Calculated properties

* ScAl2 (space group P63/mmc), (10-10) surface, 9.2 Å film: HISS (remark: doubtful: it includes the strain energy of another functional's geometry) surface energy 1.44 J/m²
* Ba4BiI5 (space group Immm): DFT-PBEsol transverse elastic wave velocity in the polycrystal 1.357 km/s, Debye temperature (elastic) 124.7 K